First-principles data

Task: estimate the r²SCAN result for Ti3BC3 (space group P4/mmm).
Answer: electronic DOS in a window of about ±0.2 eV centered on the Fermi energy 0.247 states/eV per atom

Q: What does AM05 give for CaIrO3-type magnesium metasilicate?
A: The calculated energy gap is 4.86 eV.
Measurements on MgSiO3 (enstatite, Pbca) find a band gap of 8.8 eV (300 K, normal-incidence specular reflectance).

Task: estimate the r2SCANh result for SnIn₂TeO₈ (space group #65) (P = 6 GPa).
Answer: volume per atom 11.9 Å³ per atom

Q: What does r²SCAN give for Cu₃AuNi₂ (space group #123)?
A: The a-axis lattice constant is 2.893 Å, the c-axis length is 8.656 Å, the crystal density is 11.57 g cm⁻³ and the mean nearest-neighbour distance is 2.470 Å.

Task: estimate the PBEsol result for Zr4C3N (space group Cmmm).
Answer: total EPC strength λ 0.352 and conduction-electron mean free path at 300 K 11.16 nm

Task: estimate the PBEsol result for WNb (space group #67).
Answer: total EPC strength λ 0.322 and conduction-electron mean free path at 300 K 12.15 nm

Task: estimate the r²SCAN result for CdRh₂Pt (space group #65) (keeping the PtRh₂Zn lattice).
Answer: calculated energy gap 0.00 eV

Task: estimate the PBEsol result for Mo₂W₂SiGe₇ (space group #107).
Answer: longitudinal wave speed cL in a polycrystal 6.161 km/s, transverse elastic wave velocity in the polycrystal 3.827 km/s and θD^el 513.0 K

Task: estimate the MACE-MPA-0 (machine-learned potential) result for AlPtMo₃Nb₃ (space group #146).
Answer: elastic stiffness c44 109.0 GPa, VRH Poisson's ratio 0.309, longitudinal wave speed cL in a polycrystal 5.660 km/s, transverse elastic wave velocity in the polycrystal 2.974 km/s and θD^el 388.4 K

Q: What does r²SCAN give for Nb2MoAlC2 (space group P63mc)?
A: The calculated energy gap is 0.00 eV.

Task: estimate the PBEsol result for PbP₂O₆ (space group #12).
Answer: average of the 5 shortest interatomic distances from the P site 1.713 Å

Q: What does PBEsol give for SrCaO2 (space group R-3m)?
A: The electron effective mass m* is 0.52 m_0.